amorphous InGaZnO4 quenched at 270 K/ps, In atom (with a share of the trapped electrons; neighbours O at 2.08, 2.11 and 2.21 Å; nearest metal Ga at 2.74 Å; 1.24 Å from the defect) at an O vacancy (charge 0; the missing O was bonded to 1 In, 2 Ga and 1 Zn; nearest metals In at 1.2 Å, Ga at 1.7 Å, Ga at 2.3 Å, Zn at 2.6 Å and In at 3.6 Å); LAK ΔSCF on r²SCAN geometries (remark: not checked against measurements; a learned potential made the glass); In 3d XPS binding energy shift vs. the mean over In atoms in the defect-free film -0.20 eV